First-principles data

hexagonal Sn$_{2}$Ta (space group P6$_{2}$22, no. 180), (0001) facet, 12.3-Å-thick slab by r2SCAN => average nearest-neighbor distance ⟨d$_{NN}$⟩ 2.826 Å, vertical distance between the film's topmost and bottommost nuclei 10.33 Å, minimum distance between any two atoms 2.739 Å
orthorhombic Sn$_{2}$ZnIn$_{2}$Mg (space group Ibam, no. 72) by PBEsol => density of electronic states g(E) within roughly 0.4 eV on either side of the Fermi level 0.388 states/eV per atom